BN (F-43m), N on B's site, charge -1, spin 1/2, about Cs symmetry, nucleus: B with 4 N at 1.48 to 1.58 Å, 1.48 Å from the atom with the most spin, mean of 2 alike
functional: HSE06 hybrid DFT
C_Q(¹¹B): -0.80 MHz
quadrupolar asymmetry parameter η_Q: 0.23
net unpaired spin inside the atomic Voronoi polyhedron: 0.002 electrons
site-projected net spin of s character (PAW sphere): -0.003 electrons
spin-up minus spin-down p occupation in the atom's PAW sphere: -0.007 electrons